Computed values

Compound; Theory; Remark; Result
free-standing h-BN monolayer with one hexagonal ring removed and its 6 rim atoms each terminated with one H, plus one K adatom; RPBE on r2SCAN+rVV10 geometries; not checked against measurements; out-of-plane migration barrier through the layer from the landing site 1.65 eV
one W atom on a substrate-free 1T-SnS2 single layer with an isolated S vacancy in the upper atomic plane of S; r2SCAN+rVV10; "not checked against measurements; may not be converged; a trap on the path costs more to leave; from below, a trap on the path costs more to leave"; "Ea for penetration of the sheet from above, from the landing site 0.75 eV; crossing barrier from the lower face to the upper face, with the landed adatom as initial state 0.07 eV"